DFT results

- indium aluminum fluoride InAl2F7 (Pmc21, #26): an optimally tuned hybrid with spin-orbit coupling calculated VBM–CBM gap 3.31 eV
- scandium gallium oxide Sc4Ga2O9 (Cmc21, #36): PBE0 calculated VBM–CBM gap 6.11 eV
- AlRuSbS2 (Pca21): r2SCAN+rVV10 calculated VBM–CBM gap 1.13 eV
- LaO(O3) (Pmn21, #31): DFT-HSE06 calculated VBM–CBM gap 2.77 eV